Calculated properties

Ac₂SiO₄Se (Pbcm, no. 57) by HSE → calculated bandgap 3.75 eV
Rb₂W₄O₁₃ (P6, no. 168) by HSE → calculated bandgap 3.58 eV
AgScS₂ (P4̄2₁m, no. 113) by r²SCAN+rVV10 → calculated bandgap 0.93 eV
Ba₂PI (R3̄m, no. 166) by G0W0 with spin-orbit coupling → calculated bandgap 2.33 eV